Relaxed structures from a DFT study of a Si vacancy near the interface of Al2O3 on Si(001)

They can include metastable forms and reference structures, such as a clean host or a free molecule. Learned potentials proposed many of the starting structures, and made any amorphous part.

A periodic cell (Al54H4O93Si103, charge -1, net moment 1 μB), relaxed in HSE06:
254
Lattice="10.8885 0 0 0 10.8885 0 0.0498 0.3116 31.9149" pbc="T T T"
O 1.508 4.24 0.117
O 4.069 7.078 0.165
Si 6.043 10.424 0.535
Si 8.409 2.578 0.58
Si 0.278 5.281 0.568
Si 5.148 5.91 0.571
Si 10.739 0.455 0.717
Si 7.781 8.769 0.717
Si 2.614 3.183 0.769
Si 3.067 8.237 0.754
Si 6.919 1.333 1.884
Si 9.599 4.162 1.919
Si 1.417 6.947 1.854
Si 6.845 6.964 1.894
Si 1.461 1.561 2.016
Si 4.188 4.327 2.049
Si 4.337 9.677 2.024
Si 9.543 9.71 1.951
Si 5.629 2.844 3.248
Si 8.254 5.583 3.231
Si 0.078 8.295 3.231
Si 2.885 0.167 3.267
Si 8.256 0.158 3.411
Si 0.039 2.865 3.38
Si 2.758 5.649 3.35
Si 5.576 8.275 3.402
Si 4.21 1.543 4.634
Si 9.609 6.93 4.641
Si 1.466 9.676 4.573
Si 7.012 4.195 4.699
Si 1.422 4.258 4.694
Si 4.161 6.95 4.705
Si 6.919 9.642 4.741
Si 9.613 1.519 4.765
Si 0.108 0.107 5.994
Si 5.552 0.182 6.025
Si 2.802 2.868 5.994
Si 5.546 5.544 5.988
Si 2.811 8.362 5.987
Si 0.078 5.588 6.087
Si 8.281 8.278 6.051
Si 8.431 2.919 6.237
Si 1.452 1.473 7.325
Si 4.14 4.243 7.344
Si 1.447 7.027 7.339
Si 6.911 1.534 7.409
Si 6.918 6.878 7.368
Si 4.172 9.684 7.356
Si 9.607 9.691 7.378
Si 9.97 4.193 7.772
Si 2.764 0.12 8.711
Si 5.486 2.896 8.704
Si 2.747 5.606 8.673
Si 0.059 8.338 8.72
Si 5.51 8.268 8.704
Si 8.259 0.165 8.764
Si 8.292 5.554 8.786
Si 1.063 4.257 9.654
Si 9.66 1.648 9.92
Si 4.071 1.546 10.012
Si 6.831 9.691 10.034
Si 6.849 4.224 10.092
Si 4.109 6.939 10.057
Si 9.526 7.057 10.088
Si 1.366 9.703 10.104
Si 2.501 2.879 11.154
Si 5.47 0.204 11.347
Si 10.881 5.611 11.3
Si 10.819 0.189 11.402
Si 8.183 2.795 11.387
Si 5.488 5.601 11.425
Si 2.729 8.297 11.404
Si 8.146 8.363 11.458
Si 4.002 4.162 12.549
Si 4.148 9.696 12.649
Si 1.332 1.535 12.727
Si 9.491 4.286 12.651
Si 1.338 6.919 12.736
Si 6.79 1.5 12.807
Si 6.855 6.961 12.841
Si 9.484 9.713 12.834
Si 10.801 2.956 14.012
Si 2.775 5.514 13.962
Si 2.804 11.018 13.999
Si 5.34 2.871 14.065
Si 10.83 8.268 14.126
Si 5.487 8.427 14.083
Si 8.236 5.56 14.19
Si 8.103 0.166 14.257
Si 4.11 6.961 15.225
Si 1.399 4.193 15.331
Si 1.403 9.677 15.312
Si 4.058 1.478 15.512
Si 9.462 1.676 15.489
Si 6.749 4.188 15.457
Si 9.559 6.929 15.658
Si 6.737 9.68 15.694
Si 0.429 0.61 16.368
Si 2.12 2.284 16.528
Si 5.658 5.901 16.609
Si 2.637 8.137 16.576
Si 0.488 5.807 16.736
Si 7.896 2.737 16.989
Si 7.94 8.094 17.005
Si 5.564 0.432 17.052
O 1.528 7.031 17.13
O 6.814 6.902 17.267
O 6.939 1.376 17.478
H 4.883 5.351 17.739
H 0.141 0.321 17.805
O 3.555 8.703 17.77
O 2.156 2.356 18.199
O 0.435 5.047 18.198
O 8.205 3.363 18.426
O 8.483 8.74 18.383
O 5.175 0.38 18.699
Al 1.068 3.621 19.222
Al 1.596 0.855 19.256
O 1.475 10.034 19.288
Al 7.009 0.891 19.366
Al 3.703 8.273 19.428
O 8.767 0.606 19.586
O 2.505 4.662 19.587
O 5.4 7.608 19.613
O 0.334 2.053 19.675
Al 1.149 6.041 19.728
O 5.425 4.686 19.828
O 7.906 5.615 19.851
Al 8.626 9.633 19.91
Al 6.247 6.158 20.029
O 2.228 7.473 19.988
Al 7.59 3.775 20.108
O 10.677 7.194 20.089
O 6.561 2.281 20.302
Al 0.839 8.774 20.344
O 6.888 10.17 20.295
Al 4.438 0.219 20.381
O 2.891 1.062 20.475
Al 9.817 1.6 20.609
Al 3.905 4.418 20.57
O 0.291 4.663 20.569
Al 9.102 6.636 20.687
O 4.266 9.414 20.666
O 10.146 9.613 20.8
Al 6 8.729 20.95
O 9.043 3.13 21.126
O 8.059 8.107 21.076
O 4.134 3.028 21.63
O 6.108 6.595 21.786
O 5.207 0.727 21.913
O 10.599 0.921 22.026
Al 2.825 1.88 22.046
O 3.409 5.483 22.004
Al 5.848 2.488 22.052
O 6.92 4.044 22.051
Al 10.425 4.444 22.123
O 1.361 9.191 22.107
O 9.078 5.692 22.215
O 1.544 3.086 22.388
Al 10.633 10.027 22.505
Al 4.654 6.456 22.747
O 6.198 9.133 22.721
O 7.358 1.659 22.892
Al 8.32 3.113 22.937
Al 8.197 8.435 22.877
Al 6.652 10.924 22.897
Al 2.174 4.625 22.97
O 0.719 5.589 23.048
Al 7.22 5.567 23.088
O 9.986 8.292 23.179
O 2.176 0.856 23.312
O 3.978 7.955 23.254
O 8.332 10.204 23.254
O 10.068 3.162 23.401
Al 2.42 8.757 23.4
Al 0.436 1.805 23.478
Al 10.904 6.979 23.939
O 5.297 2.722 23.975
O 5.486 5.562 23.986
O 7.647 7.143 23.953
O 10.742 10.812 24.231
O 7.969 4.345 24.293
Al 4.977 9.164 24.274
O 2.994 4.136 24.435
O 5.719 10.817 24.488
O 1.465 7.826 24.567
Al 4.756 4.196 24.705
O 3.191 9.73 24.729
Al 9.132 10.468 24.83
Al 2.138 0.434 25.073
Al 5.084 1.415 25.094
O 1.055 2.053 25.267
O 10.274 6.132 25.353
Al 8.886 5.046 25.587
Al 7.406 7.67 25.646
O 5.717 8.287 25.648
O 3.449 1.556 25.678
O 8.564 9.031 25.694
Al 2.34 3.136 25.845
O 8.541 0.581 26.187
Al 2.017 8.435 26.184
O 7.745 6.09 26.442
O 1.445 10.219 26.442
O 4.518 4.333 26.485
O 5.882 1.996 26.577
O 1.872 4.881 26.59
O 9.882 4.205 26.81
O 3.485 7.428 26.763
Al 0.296 5.732 26.915
Al 3.423 5.693 27.069
Al 7.366 1.358 27.198
O 0.815 7.51 27.169
Al 5.211 8.106 27.429
Al 8.241 9.749 27.352
O 2.78 2.868 27.726
Al 4.756 2.863 27.7
O 7.269 8.275 27.666
Al 0.435 10.847 27.772
O 9.949 9.717 27.94
Al 9.694 2.972 28.012
O 7.982 2.636 28.191
Al 7.643 6.578 28.17
O 7.075 10.874 28.234
O 10.64 1.511 28.348
O 5.68 6.535 28.271
O 4.724 9.417 28.402
O 9.459 6.884 28.545
Al 10.659 8.131 28.468
O 0.531 5.221 28.676
O 4.463 1.35 28.807
Al 1.93 4.19 28.825
O 3.35 5.263 28.843
Al 2.734 1.544 28.965
O 5.638 3.777 28.971
O 1.83 10.945 28.95
Al 5.487 10.742 29.159
O 7.994 5.218 29.297
Al 5.03 5.398 29.437
Al 7.321 3.632 29.558
Al 9.848 5.406 29.638
O 9.932 3.508 29.691
O 1.675 2.71 29.878
O 0.583 8.62 29.85
Al 10.889 2.079 30.203
Al 1.435 9.945 30.399
O 5.758 10.902 30.872
O 0.45 0.444 31.065
O 5.544 5.563 31.054
O 7.585 3.166 31.179
O 10.361 5.984 31.184
H 8.269 8.708 31.252
O 2.642 9.569 31.515
H 3.436 2.86 31.578
O 9.832 1.992 31.902

A periodic cell (Al54H4O93Si103, charge -2, net moment 2 μB), relaxed in HSE06:
254
Lattice="10.8885 0 0 0 10.8885 0 0.0498 0.3116 31.9149" pbc="T T T"
O 4.093 7.135 0.115
Si 0.272 5.381 0.512
Si 6.055 10.451 0.523
Si 8.412 2.592 0.55
Si 2.63 3.277 0.641
Si 5.16 5.967 0.562
Si 10.732 0.469 0.687
Si 3.098 8.296 0.714
Si 7.791 8.807 0.684
Si 1.446 7.008 1.825
Si 6.913 1.371 1.863
Si 1.466 1.637 1.923
Si 9.647 4.17 1.867
Si 6.862 7.01 1.869
Si 9.541 9.747 1.927
Si 4.14 4.403 2.003
Si 4.35 9.721 2.015
Si 2.889 0.234 3.226
Si 5.567 2.881 3.175
Si 8.283 5.622 3.169
Si 0.083 8.36 3.2
Si 2.74 5.695 3.345
Si 8.254 0.188 3.389
Si 0.065 2.894 3.351
Si 5.585 8.309 3.391
Si 4.198 1.592 4.623
Si 6.949 4.241 4.577
Si 9.617 6.991 4.586
Si 1.461 9.753 4.566
Si 9.617 1.548 4.727
Si 1.422 4.292 4.686
Si 4.154 7 4.693
Si 6.921 9.682 4.731
Si 0.134 0.205 6.027
Si 5.542 0.213 6.013
Si 2.796 2.902 6.008
Si 0.045 5.636 6.022
Si 5.549 5.588 5.954
Si 8.297 8.322 6.031
Si 2.791 8.394 5.984
Si 8.322 2.965 6.077
Si 4.17 4.271 7.332
Si 6.908 6.936 7.344
Si 1.451 7.004 7.339
Si 1.398 1.633 7.435
Si 6.93 1.555 7.378
Si 4.15 9.732 7.353
Si 9.641 9.725 7.365
Si 9.79 4.207 7.51
Si 2.76 0.189 8.714
Si 5.515 2.909 8.691
Si 2.764 5.58 8.698
Si 8.283 5.577 8.713
Si 5.518 8.32 8.692
Si 0.089 8.351 8.705
Si 8.321 0.219 8.756
Si 1.212 4.078 9.708
Si 9.778 1.682 9.912
Si 4.141 1.54 10.031
Si 4.15 6.943 10.035
Si 9.597 7.001 10.049
Si 6.908 9.699 10.007
Si 6.899 4.23 10.068
Si 1.406 9.71 10.1
Si 2.657 2.892 11.248
Si 0.088 5.542 11.249
Si 5.548 0.189 11.342
Si 10.87 0.189 11.412
Si 8.25 2.799 11.364
Si 5.546 5.609 11.412
Si 2.777 8.296 11.393
Si 8.227 8.34 11.422
Si 4.123 4.164 12.611
Si 9.554 4.285 12.637
Si 4.202 9.694 12.642
Si 1.405 1.527 12.741
Si 1.382 6.894 12.708
Si 6.86 1.504 12.798
Si 6.917 6.966 12.823
Si 9.547 9.696 12.825
Si 10.85 2.946 14.008
Si 2.831 5.515 13.963
Si 2.866 11.012 14.012
Si 5.442 2.867 14.106
Si 10.89 8.252 14.113
Si 5.539 8.421 14.077
Si 8.161 0.154 14.245
Si 8.299 5.562 14.178
Si 4.166 6.956 15.233
Si 1.443 4.193 15.325
Si 1.462 9.658 15.307
Si 4.109 1.484 15.527
Si 9.513 1.661 15.492
Si 6.841 4.189 15.486
Si 9.608 6.936 15.652
Si 6.781 9.686 15.689
Si 0.49 0.598 16.352
Si 2.158 2.288 16.531
Si 5.717 5.895 16.616
Si 2.685 8.124 16.582
Si 0.526 5.802 16.73
Si 7.962 2.723 17.018
Si 7.984 8.1 17
Si 5.602 0.436 17.062
O 1.576 7.015 17.129
O 6.857 6.915 17.271
O 6.973 1.379 17.499
H 4.952 5.338 17.75
H 0.202 0.317 17.794
O 3.578 8.691 17.795
O 2.141 2.358 18.205
O 0.451 5.046 18.193
O 8.514 8.743 18.384
O 8.279 3.328 18.466
O 5.201 0.386 18.715
Al 1.587 0.844 19.249
Al 1.036 3.613 19.233
O 1.468 10.022 19.311
Al 7.015 0.882 19.388
Al 3.703 8.251 19.45
O 8.77 0.586 19.604
O 2.465 4.641 19.647
O 0.33 2.036 19.695
Al 1.132 6.027 19.748
O 5.397 7.577 19.66
O 5.369 4.683 19.858
O 7.897 5.575 19.886
Al 8.63 9.607 19.923
O 2.222 7.456 20.005
Al 7.647 3.741 20.142
Al 6.236 6.119 20.086
O 10.669 7.187 20.107
O 6.576 2.281 20.322
O 6.899 10.148 20.306
Al 4.43 0.227 20.39
Al 0.832 8.76 20.364
O 2.879 1.062 20.477
Al 9.819 1.569 20.632
Al 3.872 4.401 20.619
O 0.214 4.666 20.553
Al 9.111 6.588 20.722
O 4.264 9.418 20.663
O 10.14 9.595 20.82
Al 5.99 8.729 20.956
O 8.059 8.069 21.091
O 9.061 3.097 21.174
O 4.11 3.001 21.668
O 6.115 6.547 21.835
O 5.225 0.714 21.914
Al 2.754 1.891 22.043
O 10.578 0.893 22.052
Al 5.843 2.483 22.086
O 6.929 4.022 22.086
O 3.398 5.463 22.053
O 1.345 9.165 22.131
Al 10.451 4.389 22.153
O 9.084 5.656 22.258
O 1.49 3.119 22.369
Al 10.609 9.998 22.528
O 6.179 9.115 22.725
Al 4.656 6.425 22.787
O 7.361 1.639 22.921
Al 8.188 8.399 22.89
Al 6.652 10.905 22.898
Al 8.315 3.098 22.986
Al 2.172 4.607 23.026
Al 7.209 5.543 23.13
O 0.716 5.57 23.074
O 9.975 8.265 23.2
O 8.322 10.172 23.246
O 2.104 0.866 23.302
O 3.967 7.926 23.257
Al 2.408 8.715 23.414
Al 0.387 1.746 23.535
O 10.057 3.126 23.458
O 5.33 2.739 24.01
O 5.478 5.541 24.033
Al 10.886 6.95 23.964
O 7.627 7.131 23.989
O 7.964 4.332 24.345
Al 4.955 9.161 24.268
O 10.695 10.797 24.253
O 2.991 4.059 24.461
O 5.739 10.8 24.497
O 1.454 7.8 24.594
O 3.192 9.739 24.673
Al 4.739 4.19 24.777
Al 9.08 10.468 24.838
Al 2.152 0.4 25.062
Al 5.093 1.403 25.091
O 1.024 1.992 25.318
O 10.245 6.131 25.381
O 3.45 1.5 25.596
Al 8.855 5.076 25.631
Al 7.345 7.678 25.675
O 5.641 8.262 25.661
O 8.507 9.04 25.706
Al 2.298 3.1 25.896
O 8.503 0.596 26.19
Al 1.955 8.373 26.235
O 1.438 10.169 26.438
O 1.799 4.883 26.516
O 7.702 6.104 26.482
O 5.847 2.002 26.599
O 4.496 4.388 26.552
O 9.861 4.271 26.896
O 3.404 7.368 26.86
Al 0.292 5.694 26.954
Al 7.337 1.374 27.212
Al 3.273 5.605 27.184
O 0.728 7.49 27.192
Al 5.12 8.086 27.445
Al 8.197 9.759 27.363
O 2.845 2.786 27.625
Al 4.699 2.862 27.713
O 7.204 8.296 27.661
Al 0.42 10.86 27.738
O 9.92 9.739 27.941
Al 9.686 2.995 28.043
O 7.973 2.65 28.203
Al 7.569 6.612 28.203
O 7.042 10.888 28.244
O 5.639 6.558 28.342
O 10.596 1.513 28.358
O 4.673 9.425 28.404
Al 10.608 8.15 28.49
O 9.35 6.97 28.633
O 0.52 5.362 28.806
O 4.442 1.362 28.877
Al 2.702 1.622 28.918
O 1.802 11.004 28.922
O 5.595 3.783 28.988
O 3.261 5.248 29.02
Al 5.439 10.752 29.159
O 7.948 5.219 29.297
Al 7.27 3.636 29.547
Al 4.995 5.394 29.474
Al 9.755 5.47 29.641
O 9.961 3.549 29.709
Al 1.762 4.537 29.725
O 0.612 8.632 29.83
O 1.649 2.725 29.918
Al 10.863 2.05 30.172
Al 1.452 9.977 30.353
O 5.76 10.893 30.867
O 0.43 0.432 31.043
O 5.553 5.559 31.078
O 7.577 3.177 31.161
O 10.279 6.07 31.188
H 8.268 8.748 31.216
H 3.507 2.99 31.477
O 2.662 9.621 31.477
O 1.632 4.712 31.638
O 9.813 1.988 31.861
